- bare Mo(110), reaction C4H10N* → C4H9* + HN* at a full inhibitor layer of butylamine (bound by BuNH2 → C4H10N* + ½ H2; 5.9 per nm²), 1.54 nm² cell: transition-state theory on optB88-vdW//r2SCAN+rVV10 (remark: r2SCAN+rVV10 missed its lab check on layers' densities and losses; the loss may only thin the layer; the products may lie far above their lowest places; the top and products are at different molecules of the layer; with estimated vibrations) log10(net TOF / s⁻¹) at 350 °C, without competing reactions 3.3, log10(net TOF / s⁻¹) at 450 °C, without competing reactions 3.2
- NH₂/NH-terminated amorphous Si₃N₄ (4.3 NH₂/nm², 4.3 NH/nm²), reaction N-H* + HfCl4 → N-HfCl3* + HCl at a full inhibitor layer of (3-aminopropyl)triethoxysilane (bound by APTES → SiC9H22NO3* + H*; 1.7 per nm²), less one molecule per cell,, 1.16 nm² surface unit cell, gas-phase pressure of 10 Pa: transition-state theory on rev-vdW-DF2//r2SCAN+rVV10 (remark: not checked against measurements; an unconfirmed saddle; its edge-sharing tetrahedra may be unusually reactive; one patch of a glass that a learned potential made; the separated products may be too high; the slab has a lower form; with estimated vibrations) log10(net TOF / s⁻¹) at 150 °C, without competing reactions 1.7, log10(net TOF / s⁻¹) at 250 °C, without competing reactions 4.0, log10(net TOF / s⁻¹) at 350 °C, without competing reactions 4.1
- dried amorphous SiO₂ with 1.4 × 10¹⁴ free OH/cm² and strained, exposed surface Si, reaction [C4H9S]* + Ru(tmm)(CO)3 → [C4H9S]Ru(tmm)(CO)2* + CO (Ru(tmm)(CO)3 = tricarbonyl(trimethylenemethane)ruthenium) at a full inhibitor layer of butanethiol (bound by BuSH → C4H9S* + H*; 0.7 per nm²), 1.45 nm² surface unit cell, gas-phase pressure of 10 Pa: transition-state theory on rev-vdW-DF2//r2SCAN+rVV10 (remark: not checked against measurements; an unconfirmed saddle; one patch of a glass that a learned potential made; the slab has a lower form; with estimated vibrations) log10(net TOF / s⁻¹) at 150 °C, without competing reactions -15.8, log10(net TOF / s⁻¹) at 250 °C, without competing reactions -13.0, log10(net TOF / s⁻¹) at 350 °C, without competing reactions -11.0
- bare W(110), reaction MoCl5 → MoCl4* + Cl* at a full inhibitor layer of benzoic acid (bound by PhCOOH → C7H5O2* + ½ H2; 2.0 per nm²), 1.48 nm² cell, gas at 10 Pa: transition-state theory on rev-vdW-DF2//r2SCAN+rVV10 (remark: not checked against measurements; the inhibitors move aside, over an unknown barrier; the product can fall back, so it assumes a further step that takes 1 s; with estimated vibrations) log10(net TOF / s⁻¹) at 250 °C, without competing reactions -2.9, log10(net TOF / s⁻¹) at 400 °C, without competing reactions -5.3, log10(net TOF / s⁻¹) at 550 °C, without competing reactions -6.9
- bare Co(0001), reaction Ru(tmm)(CO)3 → C7H5O3Ru* + H* (by C-H scission; Ru(tmm)(CO)3 = tricarbonyl(trimethylenemethane)ruthenium) at a full inhibitor layer of butanal (bound by butanal → C4H7O* + ½ H2; 6.1 per nm²), 1.47 nm² cell, gas at 10 Pa: transition-state theory on optB88-vdW//r2SCAN+rVV10 (remark: not checked against measurements; a structure isn't fully relaxed; from a constrained structure, not a true saddle; the final products' energy is unknown; the inhibitors move aside, over an unknown barrier; with estimated vibrations) log10(net TOF / s⁻¹) at 150 °C, without competing reactions -50.9, log10(net TOF / s⁻¹) at 250 °C, without competing reactions -41.5, log10(net TOF / s⁻¹) at 350 °C, without competing reactions -35.0
- bare (010) surface plane of NiSi (Pnma indexing, shortest cell edge along b), reaction Hf(NMe2)4 → C8H23HfN4* + H* (by C-H scission; Hf(NMe2)4 = tetrakis(dimethylamido)hafnium) at a full inhibitor layer of butanethiol (bound by BuSH → C4H9S* + H*; 4.4 per nm²), 1.13 nm² surface unit cell, gas-phase pressure of 10 Pa: transition-state theory on r2SCAN+rVV10 (remark: not checked against measurements; a product has no bond to the surface, and might desorb; assumes that the H is carried off; crowded by its periodic images; the slab has a lower form; with estimated vibrations) log10(net TOF / s⁻¹) at 150 °C, without competing reactions -30.8, log10(net TOF / s⁻¹) at 250 °C, without competing reactions -26.5, log10(net TOF / s⁻¹) at 350 °C, without competing reactions -23.6
- bare Ru(0001), reaction HfCp2Me2 → C12H15Hf* + H* (by C-H scission; HfCp2Me2 = bis(cyclopentadienyl)dimethylhafnium) at a full inhibitor layer of acetic acid (bound by AcOH → C2H3O2* + ½ H2; 7.6 per nm²), less one molecule per cell,, 1.57 nm² cell, gas at 10 Pa: transition-state theory on optB88-vdW//r2SCAN+rVV10 (remark: not checked against measurements; a higher saddle may lie on the way; a product has no bond to the surface, and might desorb; from a constrained structure, not a true saddle; includes a rearrangement of the surface; other bonds change too; the inhibitors move aside, over an unknown barrier; with estimated vibrations) log10(net TOF / s⁻¹) at 150 °C, without competing reactions -31.0, log10(net TOF / s⁻¹) at 250 °C, without competing reactions -25.7, log10(net TOF / s⁻¹) at 350 °C, without competing reactions -22.1
- amorphous HfO₂ film surface with an areal OH density of 6.7/nm², reaction [C3H7O]* + Hf(NMe2)4 → NMe2* + [C3H7O]Hf(NMe2)3 (Hf(NMe2)4 = tetrakis(dimethylamido)hafnium) at a full inhibitor layer of isopropanol (bound by iPrOH + OH* → C3H7O* + H2O; 5.0 per nm²), 1.19 nm² surface unit cell, gas-phase pressure of 10 Pa: transition-state theory on r2SCAN+rVV10 (remark: not checked against measurements; from a constrained structure, not a true saddle; one patch of a glass that a learned potential made; the separated products may be too high; the top may be a constrained point on the way into the layer; with estimated vibrations) log10(net TOF / s⁻¹) at 150 °C, without competing reactions -30.7, log10(net TOF / s⁻¹) at 250 °C, without competing reactions -26.3, log10(net TOF / s⁻¹) at 350 °C, without competing reactions -23.3